wurtzite aluminium nitride (P6₃mc), C incorporated on the N sublattice (C_{N}), charge +2, spin 1/2, about Cs symmetry, nucleus: Al with 4 N at 1.88 to 1.91 Å, 4.96 Å from the atom with the most spin, mean of 2 alike; HSE06 (remark: this charge is never the stable one; the ground state is unsure); e²qQ/h of ²⁷Al: -2.29 MHz; EFG asymmetry parameter η: 0.89; atomic spin population (Voronoi partitioning): 0.004 electrons; s-projected spin magnetization within the atom's PAW sphere: 0.001 electrons; p-projected spin magnetization within the atom's PAW sphere: 0.002 electrons; integrated d spin density inside the atomic PAW sphere: 0.001 electrons
alpha-Al2O3 (R-3c), N on O's site next to N on O's site, charge +1, spin 1/2, about C1 symmetry, nucleus: Al with 5 O at 1.84 to 1.99 Å and 1 N at 1.93 Å, 1.93 Å from the atom with the most spin; r2SCAN on HSE06 geometries (remark: the sign means little, as η is near 1); e²qQ/h of ²⁷Al: -4.72 MHz